DFT results

Compound & Space group & Case & Method & Remark & Result \\
\hline
cubic ScAl & Pm-3m & tungsten on the scandium site (W_Sc), chemical-potential range limited by precipitation of the pure elements or by vacancies forming spontaneously, without other compounds as competing phases & optB86b-vdW on r2SCAN geometries & not checked against measurements & solution energy (Sc-rich, W from bulk W) 2.31 eV; solution energy (Al-rich, W from bulk W) 1.36 eV \\
cobalt interstitial in amorphous Al₂SiO₅ & - & q = +1, midgap Fermi level, mean over the most stable site in each supercell & HSE06 on r2SCAN geometries & not checked against measurements; a learned potential made the glass & solution energy (against a free Co atom) -2.70 eV \\
trigonal Ni₂Al₃ & P-3m1 & ruthenium on the aluminum site (Ru_Al), most stable of the symmetry-inequivalent sites & PBEsol on r2SCAN geometries & not checked against measurements & solution energy (against bulk Ru and bulk Al) 2.07 eV \\
orthorhombic zirconium disilicide & Cmcm & potassium on the zirconium site (K_Zr), chemical-potential range limited by precipitation of the pure elements or by vacancies forming spontaneously, without other compounds as competing phases & RPBE on r2SCAN geometries & not checked against measurements & solution energy (Zr-rich, K from bulk K) 4.94 eV; solution energy (Si-rich, K from bulk K) 3.28 eV \\
cubic hafnium monocarbide & Fm-3m & osmium on the hafnium site (Os_Hf), chemical-potential range limited by precipitation of the pure elements or by vacancies forming spontaneously, without other compounds as competing phases & RPBE on r2SCAN geometries & not checked against measurements & solution energy (Hf-rich, Os from bulk Os) 3.39 eV; solution energy (C-rich, Os from bulk Os) 2.27 eV \\
Na₂Si₂O₅ in the amorphous state & - & one H2 molecule, guest in the most stable position of one cell, its centre 2.38 Å from the nearest atom of the empty glass, nearest guest–host pair H–O at 2.15 Å & r2SCAN+rVV10 & not checked against measurements; a learned potential made the glass & solution energy (from the free gas, negative if bound) -0.17 eV; zero-point correction to the solution energy 0.13 eV \\
hexagonal Ta₅N₆ & P6₃/mcm & osmium interstitial (Osᵢ) & RPBE on r2SCAN geometries & not checked against measurements & solution energy (against bulk Os) 5.72 eV \\
hexagonal vanadium mononitride & P-6m2 & manganese on the vanadium site (Mn_V) & PBEsol on r2SCAN geometries & not checked against measurements & solution energy (against bulk Mn and bulk V) 1.92 eV \\